First-principles data

Within PBEsol, an ordered substitutional alloy with Ti occupying 1/16 of the Mo sites in Mo (space group Im3̄m, no. 229) (neutral Mo15Ti cell of symmetry Pm-3m) is found to have a lattice constant a_avg expressed for the parent unit cell of 3.129 Å.
Within RPBE, an ordered alloy with Ti on 1 of 16 Cu sites in Cu (space group Fm-3m) (neutral Cu15Ti cell of symmetry Im-3m) is found to have a lattice constant a_avg expressed for the parent unit cell of 3.705 Å.
Within r2SCAN, an ordered substitutional alloy with Ta occupying 1/16 of the Ru sites in Ru (space group P6₃/mmc, no. 194) (neutral Ru15Ta cell of symmetry P-6m2) is found to have a lattice constant a_avg expressed for the parent unit cell of 2.717 Å and a mean c lattice constant per host cell of 4.298 Å.
An ordered substitutional alloy with Si occupying 1/8 of the N sites in TiN (space group Fm3̄m, no. 225) (neutral Ti8N7Si cell of symmetry Fm-3m) was studied in PBEsol, where its lattice constant a_avg expressed for the parent unit cell equals 4.319 Å.